Computed values

According to HSE06@PBE, the (100) surface of MgSiO3 [C2/m] (18.8 Å film) has a calculated lowest direct band-gap energy E_dir of 6.413 eV. In the lab, bulk MgSiO3 (enstatite, Pbca) shows a band gap of 8.8 eV (300 K, normal-incidence specular reflectance).
According to HSEsol, a 2D form of HfSSe [P2_1/m, No. 11] (1-layer slab) has a calculated lowest direct band-gap energy E_dir of 1.470 eV.